First-principles data

intermetallic MoMnPd₄ (P4/mmm) was studied in DFT (r2SCAN), where its shear modulus equals 78.8 GPa, its Young's modulus equals 207 GPa, its Poisson ratio equals 0.31, its density equals 10.8 g/cm³, its hydrostatic bulk modulus equals 185 GPa and its universal anisotropy index equals 0.72.
Within r2SCAN+U, LaV(PO4)2 (C2) is found to have an electron density of states mass of 23 m_e, an effective density of conduction states at 300 K of 2.8e+21 per cm³, a distance to the next conduction band of its spin of 1.25 eV, a hole mass of 17 m_e, a hole density of states mass of 11 m_e and an effective density of valence states at 300 K of 9.6e+20 per cm³.